crystal & space group & system & functional & remark & surface energy [J/m2] \\
\hline
ordered In₀.₇₅Al₀.₂₅As & #156 & (11-20)-oriented surface, 8.4 Å thin film & GGA-PBEsol & - & 0.50 \\
Mg₂BaGe₂ & #139 & (100)-oriented surface, 9.2 Å thin film & DFT-LDA & doubtful: it includes the strain energy of another functional's geometry & 1.02 \\
PtSi & #140 & (101)-oriented surface, 8.0 Å thin film & SevenNet-l3i5 (machine-learned potential) & - & 1.32 \\
AlCuPt₂ & #139 & (100)-oriented surface, 8.0 Å thin film & DFT-LDA & doubtful: it includes the strain energy of another functional's geometry & 2.32 \\
CoIr₈ & #139 & (100)-oriented surface, 16.1 Å thin film & GGA-PBEsol & - & 3.40 \\
NpLi₂Na₂O₅ & #8 & (010)-oriented surface, 4.5 Å thin film & GGA-PBEsol & - & 0.50 \\
Pd₂PtHf & #63 & (001)-oriented surface, 6.9 Å thin film & PET-MAD-S 1.6 (machine-learned potential) & - & 1.86 \\
Pd₄RhY₅ & #123 & (110)-oriented surface, 7.3 Å thin film & GGA-PBEsol & - & 1.20 \\
Pb3SnS3Se & R3m & (11-20) surface, 6.3 Å film & HSE & doubtful: the cell's symmetry or starting geometry may have kept it from a lower structure & 0.39 \\
RuSbAs & #14 & (010)-oriented surface, 6.4 Å thin film & GGA-PBEsol & - & 1.35 \\
Sn₂Ca₆O & #225 & (111)-oriented surface, 11.2 Å thin film & PBEsol+D3(BJ) & doubtful: it includes the strain energy of another functional's geometry & 1.16 \\
MgGa2GeN4 & I-42m & (100) surface, 9.2 Å film & GGA-PBEsol & - & 3.12 \\
ZnP₂ & #33 & (100)-oriented surface, 18.4 Å thin film & WC & doubtful: it includes the strain energy of another functional's geometry & 0.64 \\
Al₂Ga₃PAs₄ & #8 & (010)-oriented surface, 8.0 Å thin film & TM & doubtful: it includes the strain energy of another functional's geometry & 0.80 \\
TaB & Cmcm & (100) surface, 6.5 Å film & GGA-PBEsol & - & 4.47 \\
Ba4TeI4 & C2/m & (110) surface, 9.2 Å film & r²SCAN & - & 0.39 \\